Simulation summary

otherwise hydrogen-saturated 2×1 silicon (001) surface, band of the bend of SiH bonded to two Si (mixed with the bend of H bonded to two Si; the lower in wavenumber of 2 such; one mode per cell) at the reacting site after the step Cl* + H* → HCl(g) (with both atoms from the first of two neighbouring top atoms that aren't dimerised (SiH-Cl and SiH-H); each site atom also has an outer H), 2.4 nm² cell | r²SCAN+rVV10 (remark: the product may have lower forms) | share of the named motion in the band: 69 %